{"compound": "Ag2ZnF8", "space_group": "P4/mcc", "method": "r2SCAN", "average volume per atom [Å³ per atom]": 13.4}
{"compound": "MgTe3O8", "space_group": "C2/c", "method": "r2SCAN", "average volume per atom [Å³ per atom]": 12.4}
{"compound": "ScZr3In", "space_group": "Cmcm", "method": "r2SCAN", "average volume per atom [Å³ per atom]": 23.0}
{"compound": "TiTa4Fe5", "space_group": "P4/mmm", "method": "r2SCAN", "average volume per atom [Å³ per atom]": 14.1}
{"compound": "La7ZnCl12", "space_group": "R-3", "method": "r²SCAN+rVV10", "average volume per atom [Å³ per atom]": 30.1}
{"compound": "Mn2TiSb", "space_group": "Fm-3m", "method": "r2SCAN", "average volume per atom [Å³ per atom]": 16.1}
{"compound": "Y2MgNi4Sn3", "space_group": "P-4m2", "method": "r2SCAN", "average volume per atom [Å³ per atom]": 18.8}
{"compound": "K2PtAs2Se6", "space_group": "P-3", "method": "r²SCAN+rVV10", "average volume per atom [Å³ per atom]": 26.7}